Formula  System  Theory  Remark  Result
amorphous InGaZnO4 of low density (4.75 g/cm³)  O atom (bonded to 3 In and 1 Zn; 3.85 Å from the defect) at an O vacancy holding two H (charge 0; as two H on metals; the missing O was bonded to 2 In and 1 Ga; nearest metals Ga at 1.7 Å, In at 2.0 Å, In at 2.4 Å, Ga at 3.3 Å and Zn at 3.8 Å)  r²SCAN  such values missed their lab check; a learned potential made the glass  C_Q (e²qQ/h) of ¹⁷O 1.43 MHz; quadrupolar asymmetry parameter η_Q 0.22
In-Ga-Zn oxide (amorphous, 3:1:2 metal atomic ratio)  O atom (bonded to 3 In; to 3 In and 1 Zn without the defect; 2.11 Å from the defect) at an O vacancy holding one H (charge -1; as H on metal; the missing O was bonded to 2 In, 1 Ga and 1 Zn; nearest metals Zn at 1.9 Å, Ga at 2.0 Å, In at 2.1 Å, In at 2.4 Å and Ga at 3.4 Å)  r²SCAN  such values missed their lab check; a learned potential made the glass; it may ionize in a larger cell; metals trap two of the electrons, and in HSE06 such forms are almost never as stable as charge +1  C_Q (e²qQ/h) of ¹⁷O 3.07 MHz; quadrupolar asymmetry parameter η_Q 0.71
a-InZnO (In:Zn = 1:3)  O atom (bonded to 1 In and 3 Zn; 2.81 Å from the defect) at an O vacancy holding one H (charge +1; as H on metal; the missing O was bonded to 2 In and 2 Zn; nearest metals Zn at 1.8 Å, Zn at 2.3 Å, In at 2.5 Å, In at 2.6 Å and Zn at 2.8 Å)  LAK on r2SCAN geometries  such values missed their lab check; a learned potential made the glass  C_Q (e²qQ/h) of ¹⁷O 0.93 MHz
In-Ga-Zn oxide (amorphous, 3:1:1 metal atomic ratio)  O atom (bonded to 4 In; 3.93 Å from the defect) at an O vacancy (charge +2; the missing O was bonded to 1 In and 2 Ga; nearest metals Ga at 2.0 Å, In at 2.1 Å, Ga at 2.3 Å, Zn at 2.7 Å and In at 3.4 Å)  r²SCAN  such values missed their lab check; a learned potential made the glass  C_Q (e²qQ/h) of ¹⁷O -1.89 MHz; quadrupolar asymmetry parameter η_Q 0.36
In-Ga-Zn oxide (amorphous, 1:3:2 metal atomic ratio)  O atom (bonded to 1 In, 1 Ga and 1 Zn; 3.29 Å from the defect) at an O vacancy holding one H (charge -1; as H on metal; the missing O was bonded to 2 In and 1 Ga; nearest metals In at 1.4 Å, In at 1.8 Å, Ga at 2.3 Å, Zn at 3.4 Å and Zn at 3.4 Å)  r²SCAN  such values missed their lab check; a learned potential made the glass; metals trap two of the electrons, and in HSE06 such forms are almost never as stable as charge +1  C_Q (e²qQ/h) of ¹⁷O 4.45 MHz; quadrupolar asymmetry parameter η_Q 0.70
amorphous In-Ga oxide (In:Ga = 1:2)  O atom (bonded to 2 In and 1 Ga; 2.96 Å from the defect) at an O vacancy (charge 0; the missing O was bonded to 4 In; nearest metals In at 1.9 Å, In at 2.1 Å, In at 2.2 Å, Ga at 3.3 Å and In at 3.6 Å)  LAK on r2SCAN geometries  such values missed their lab check; a learned potential made the glass  C_Q (e²qQ/h) of ¹⁷O 3.66 MHz
In-Ga-Zn oxide (amorphous, 4:1:1 metal atomic ratio)  O atom (bonded to 2 In and 2 Zn; 3.45 Å from the defect) at interstitial H (charge +1; as a hydroxyl; nearest metals In at 2.6 Å, Zn at 2.6 Å, In at 2.7 Å, In at 2.8 Å and Ga at 3.2 Å)  r²SCAN  such values missed their lab check; a learned potential made the glass  C_Q (e²qQ/h) of ¹⁷O 1.99 MHz; quadrupolar asymmetry parameter η_Q 0.41
a-InZnO (In:Zn = 1:1)  O atom (bonded to 2 In and 2 Zn; to 2 In and 1 Zn without the defect; 3.82 Å from the defect) at interstitial H (charge -1; as a hydroxyl; nearest metals In at 2.7 Å, In at 2.7 Å, In at 2.9 Å, In at 3.1 Å and Zn at 3.1 Å)  r²SCAN  such values missed their lab check; a learned potential made the glass; it may ionize in a larger cell; metals trap two of the electrons, and in HSE06 such forms are almost never as stable as charge +1; includes a lasting rearrangement of the glass; the sign means little, as η is near 1  C_Q (e²qQ/h) of ¹⁷O 2.42 MHz; quadrupolar asymmetry parameter η_Q 0.95